Simulation summary

- rhombohedral BaTiO3 in R3m, neutral O vacancy, 35-atom cell, from the pure elements: DFT (PBEsol) formation energy E_f 5.12 eV
- InCuGa2O4 in P-6m2, Cu(Ga)^0, 32-atom supercell, elemental reference states: DFT (PBEsol) formation energy E_f 3.61 eV
- SnSi7C8 in F-43m, neutral C vacancy (next to 3 Si and 1 Sn), 32-atom cell, from the pure elements: r2SCAN meta-GGA (remark: doubtful: it includes the strain energy of another functional's geometry) formation energy E_f 2.54 eV
- LaSbTe in P4/nmm, V(La)^0, 24-atom supercell, elemental reference states: PET-OMat-S (machine-learned potential) formation energy E_f 5.65 eV